DFT results

* Na2TaNbO6 (space group Fm-3m): DFT-PBEsol νH 0.265, isotropic aggregate VP 7.891 km/s, shear sound speed (polycrystalline) 4.463 km/s, Debye temperature (elastic) 640.4 K